Calculated properties

We ran HSE06 on monoclinic AlB₃PNAs₂ (space group Cm) (remark: doubtful: the cell and its end members may not have kept one structure) and found that its mixing enthalpy with respect to Cmm2 AlB₃P₂As₂ and Cmm2 AlB₃N₂As₂ is 66.32 meV atom⁻¹.